formula	space group	system	method	remark	result
In2SnS	I-42d	+1.5% biaxial strain in the (001) plane, other dimensions held	DFT-LDA	-	energy relative to the unstrained structure 3.600 meV/atom; average in-plane stress (tensile positive) 1.387 GPa
AgTaCl$_{6}$	R-3	biaxially strained by -0.75% in the (0001) plane	r2SCAN meta-GGA	-	energy relative to the unstrained structure 0.290 meV/atom; average in-plane stress (tensile positive) -0.254 GPa
Ba2Mg2SeS3	Pmm2	-1% uniaxial strain along [001]	r2SCAN meta-GGA	-	energy relative to the unstrained structure 0.665 meV/atom; axial stress under uniaxial loading (tensile positive) -0.821 GPa
tetragonal LaNbO$_{4}$	-	biaxially strained by -0.8% in the (001) plane	TM	-	energy relative to the unstrained structure 1.625 meV/atom; average in-plane stress (tensile positive) -2.060 GPa
Hf$_{2}$SnS$_{2}$Se$_{4}$	P3m1	uniaxially strained by +1% along [11-20]	rVV10	-	energy relative to the unstrained structure 0.806 meV/atom; axial stress under uniaxial loading (tensile positive) 1.019 GPa
Sc$_{2}$CF$_{2}$	R-3m	biaxially strained by +2.25% in the (0001) plane	r2SCAN+D3(BJ)	-	energy relative to the unstrained structure 12.52 meV/atom; average in-plane stress (tensile positive) 6.680 GPa
Li7TaO6	R3	-2.4% biaxial strain in the (0001) plane	PET-OMat-S+D3(BJ) (machine-learned potential)	-	energy relative to the unstrained structure 6.624 meV/atom; average in-plane stress (tensile positive) -5.068 GPa
2H-WTe$_{2}$	-	biaxially strained by +0.8% in the (0001) plane	rVV10	-	energy relative to the unstrained structure 1.464 meV/atom; average in-plane stress (tensile positive) 1.092 GPa
ordered Mg$_{0.75}$Zn$_{0.25}$O	Pm-3m	biaxially strained by +1% in the (001) plane	DFT (PBEsol)	-	energy relative to the unstrained structure 1.618 meV/atom; average in-plane stress (tensile positive) 2.949 GPa
NbOClBr$_{2}$	C2	uniaxially strained by -2.4% along [100]	rVV10	-	energy relative to the unstrained structure 1.291 meV/atom; axial stress under uniaxial loading (tensile positive) -0.714 GPa
ZnSe	R3m	+2% biaxial strain in (0001), no Poisson relaxation	PET-OMat-S (machine-learned potential)	-	energy relative to the unstrained structure 7.660 meV/atom; average in-plane stress (tensile positive) 2.481 GPa
Cs$_{2}$CaCl$_{2}$I$_{2}$	I4/mmm	uniaxial ε_[100] = +3%, ε$_{⊥}$ = 0	r2SCAN meta-GGA	-	energy relative to the unstrained structure 3.871 meV/atom; axial stress under uniaxial loading (tensile positive) 0.957 GPa
MgZr$_{3}$	I4/mmm	+1.5% biaxial strain in (001), no Poisson relaxation	PET-MAD-S 1.6 (machine-learned potential)	-	energy relative to the unstrained structure 5.355 meV/atom; average in-plane stress (tensile positive) 2.466 GPa
MgCN$_{2}$	P6$_{3}$/mmc	uniaxially strained by -3.6% along [1-100]	DFT (PBEsol)	-	energy relative to the unstrained structure 6.118 meV/atom; axial stress under uniaxial loading (tensile positive) -4.873 GPa
orthorhombic SiS$_{2}$	-	uniaxial ε_[100] = +3%, ε$_{⊥}$ = 0	PBEsol+D3(BJ)	doubtful: it relaxed to a cell whose proportions differ from the given one's by over 8%	energy relative to the unstrained structure 1.038 meV/atom; axial stress under uniaxial loading (tensile positive) 0.569 GPa
NaScPb$_{2}$O$_{6}$	R3	+1% biaxial strain in (10-10), no Poisson relaxation	r2SCAN meta-GGA	-	energy relative to the unstrained structure 2.110 meV/atom; average in-plane stress (tensile positive) 2.489 GPa
Hf$_{2}$GeN$_{4}$	I-42d	uniaxially strained by -1.2% along [001]	DFT-LDA	-	energy relative to the unstrained structure 1.573 meV/atom; axial stress under uniaxial loading (tensile positive) -3.314 GPa
GaAl$_{3}$AsSb$_{3}$	R3m	uniaxially strained by +1.5% along [1-100]	DFT (PBEsol)	-	energy relative to the unstrained structure 1.587 meV/atom; axial stress under uniaxial loading (tensile positive) 1.241 GPa
Cs3RbLi2P2	Pm	uniaxial [100] strain of +3%	DFT (PBEsol)	-	energy relative to the unstrained structure 0.683 meV/atom; axial stress under uniaxial loading (tensile positive) 0.211 GPa
wakefieldite (YVO$_{4}$)	-	biaxially strained by -1.5% in the (001) plane	DFT (PBEsol)	-	energy relative to the unstrained structure 4.836 meV/atom; average in-plane stress (tensile positive) -4.058 GPa
Ag$_{2}$CdSnS$_{4}$	Pm	uniaxial ε_[100] = +4.5%, ε$_{⊥}$ = 0	r2SCAN meta-GGA	-	energy relative to the unstrained structure 12.26 meV/atom; axial stress under uniaxial loading (tensile positive) 3.409 GPa
CdMg4O5	I-4m2	+2.25% shear strain between [001] and [100]	DFT-LDA	-	energy relative to the unstrained structure 1.146 meV/atom; shear stress 1.310 GPa
β-NaFeO2-type ZnGeN$_{2}$	-	biaxially strained by +1.5% in the (001) plane	r2SCAN meta-GGA	-	energy relative to the unstrained structure 6.360 meV/atom; average in-plane stress (tensile positive) 5.836 GPa
AgAlTe2	I-42d	+0.8% biaxial strain in the (110) plane	DFT (PBEsol)	-	energy relative to the unstrained structure 0.951 meV/atom; average in-plane stress (tensile positive) 0.635 GPa
SrMgS$_{2}$O$_{8}$	R-3	+3% biaxial strain in (0001), no Poisson relaxation	DFT (PBEsol)	-	energy relative to the unstrained structure 9.729 meV/atom; average in-plane stress (tensile positive) 4.093 GPa
RbK2LaCl6	R3	uniaxial [0001] strain of +4.5%, laterally clamped	DFT (PBEsol)	-	energy relative to the unstrained structure 3.512 meV/atom; axial stress under uniaxial loading (tensile positive) 0.706 GPa
MgCd$_{2}$Zn$_{2}$O$_{5}$	R3m	biaxially strained by +1% in the (10-10) plane	SevenNet-0+D3(BJ) (machine-learned potential)	-	energy relative to the unstrained structure 1.240 meV/atom; average in-plane stress (tensile positive) 1.447 GPa
Ga$_{5}$AlN$_{2}$P$_{4}$	P3m1	biaxially strained by +0.8% in the (11-20) plane	r2SCAN meta-GGA	-	energy relative to the unstrained structure 1.328 meV/atom; average in-plane stress (tensile positive) 1.607 GPa
In4NAs3	R3m	-1.6% biaxial strain in the (0001) plane	GFN1-xTB (tight binding)	-	energy relative to the unstrained structure 3.376 meV/atom; average in-plane stress (tensile positive) -1.274 GPa
PtS	P42/mmc	-0.8% biaxial strain in the (110) plane	r2SCAN meta-GGA	-	energy relative to the unstrained structure 1.136 meV/atom; average in-plane stress (tensile positive) -1.214 GPa
Ca3MgO4	Cmmm	+0.8% uniaxial strain along [001]	r2SCAN+D3(BJ)	-	energy relative to the unstrained structure 0.501 meV/atom; axial stress under uniaxial loading (tensile positive) 1.596 GPa
ordered Ge$_{0.25}$Si$_{0.75}$	R-3	uniaxially strained by +0.5% along [0001]	Tersoff (force field)	-	energy relative to the unstrained structure 0.167 meV/atom; axial stress under uniaxial loading (tensile positive) 0.562 GPa